DFT results

Q: What does r2SCAN and r2SCAN+rVV10 give for O5Ta2 (#12)?
A: The static permittivity is 43.7.
When O5Ta2 (amorphous) is measured, the static permittivity is 25.

Q: What does r²SCAN give for CaH4C4O6 (#20)?
A: The mean phonon frequency (Ca) is 209 cm-1, the mean phonon frequency (H) is 1713 cm-1, the mean phonon frequency (C) is 937 cm-1 and the mean phonon frequency (O) is 504 cm-1.